DFT results

At the r²SCAN+rVV10 level, a Ga(Al) center (site 3 of 4) in orthorhombic Al4MoTi (Amm2) (1 in 24) shows a density of states N(E) averaged over approximately EF ± 0.4 eV of 0.567 states/eV per atom.
According to HSEsol, an atomically thin sheet of InBr3 (indium(III) bromide) has an IP of 8.17 eV.
At the PET-OMAD-S+D3(BJ) (machine-learned potential) level, InGa2Al2Sb5 (Imm2) shows a formation energy of -0.03 eV atom⁻¹.
At the r²SCAN level, a neutral In-on-Sb antisite (next to 4 In) in In3Ga2As3Sb2 (Cm) (30-atom cell) (remark: doubtful) shows a total spin moment ms of the cell of 0.445 μ_B and a highest spin moment of any atom of 0.069 μ_B.
At the PET-OMAD-S+D3(BJ) (machine-learned potential) level, the (111) surface of cuprite copper(I) oxide (4.9 Å film) shows a specific surface energy of 1.27 J m⁻².
At the PBE level, the (110) surface of CoNiCu (I4mm) (3.5 Å film) shows a magnetic moment per atom of 0.84 μ_B/atom.
At the MACE-MPA-0+D3(BJ) (machine-learned potential) level, a neutral Ga(Sc) center (site 1 of 2) in rhombohedral GaInSc2O6 (R3) (40-atom cell, from the pure elements) shows a formation energy of 4.40 eV.
According to PBEsol, the (100) surface of monoclinic Cr2Ti3N5 (C2/m) (4.2 Å film) has a magnetic moment per atom of 0.29 μ_B/atom.